Simulation summary

With r2SCAN meta-GGA, we obtain for VSb2O4 (P42/mbc) a bulk modulus B of 75 GPa.